Calculated properties

With DFT-r2SCAN, we obtain for Co interstitial at the interstitial-type Frank partial dislocation in Si [Fd-3m, cubic] (Burgers vector 1/3⟨111⟩, line along ⟨110⟩, fault plane (111), core structure: 5/7 ring, with every atom fourfold, one defect per 15.4 Å of line) a shortest bond length of Co at the dislocation core in the 0 charge state of 2.19 Å, a Löwdin Q(Co), core site, charge state 0 of 0.46 e, a Hirshfeld-projected atomic moment of cobalt at the dislocation core for defect charge 0 of 0.68 Bohr magnetons, a distance from the dislocation core center to the most stable site, q = 0 of 1.9 Å and an excess Voronoi volume, in the undecorated dislocation core, of the lowest-energy site for defect charge 0 of -1.9 %.